Formula, Case, Theory, Remark, Result
pseudomorphic Si0.5Ge0.5 layer on the Si(001) substrate, Si atom (bonded to 3 Si at 2.34 to 2.35 Å and 1 Ge at 2.38 Å; 4.6 Å from the defect's centre; 7.7 Å into the Si0.5Ge0.5 from the other interface) at interstitial H (charge -1; 7.9 Å into the Si0.5Ge0.5 from the interface) in a stack, HSE06 ΔSCF, atoms' shifts narrowly missed their lab check; one small model of the interface; the frozen core made Si's shifts 12% too large in test molecules, Si 2p CLS vs. the mean BE in the defect-free Si0.5Ge0.5 interior -0.28 eV
SiO2/4H-SiC(1-100), Si atom (bonded to 3 O at 1.62 to 1.67 Å and 1 Si at 2.48 Å; 1.4 Å from the defect's centre; 4.4 Å into the amorphous SiO2 from the interface) at an O vacancy (charge 0; 5.4 Å into the amorphous SiO2 from the interface) in a stack, HSE06 ΔSCF, atoms' shifts narrowly missed their lab check; one small model of the interface; the frozen core made Si's shifts 12% too large in test molecules; includes this model's interface dipole, Si 2p XPS peak shift toward higher binding energy relative to the mean line inside defect-free 4H-SiC 1.90 eV
SiO2/Si(111) interface, Si atom (bonded to 4 Si at 2.31 to 2.35 Å; 4.0 Å from the defect's centre; 4.2 Å into the Si from the interface) at a Si vacancy (charge -1; spin moment 1 μB; 0.9 Å into the Si from the interface) in a stack, r2SCAN ΔSCF on HSE06 geometries, atoms' shifts narrowly missed their lab check; one small model of the interface; the mean of any spin-split line; the carrier is trapped on other atoms nearby; the frozen core made Si's shifts 12% too large in test molecules; not converged with the cell's size, Si 2p core-level shift relative to the same atom in the defect-free structure -0.52 eV
o-Hf0.5Zr0.5O2(100) on a-SiO2, Si atom (bonded to 3 O at 1.63 to 1.70 Å and 1 Al at 2.53 Å; bonded to the added Al; at the interface) at an O vacancy with 2 Al in place of Hf and Zr beside it (charge -2; 1.0 Å into the orthorhombic Hf0.5Zr0.5O2 from the interface) in a stack, r2SCAN ΔSCF on HSE06 geometries, atoms' shifts narrowly missed their lab check; one small model of the interface; the alloy is an ordered stand-in; the frozen core made Si's shifts 12% too large in test molecules, Si 2p core-level shift relative to the same atom in the defect-free structure -2.01 eV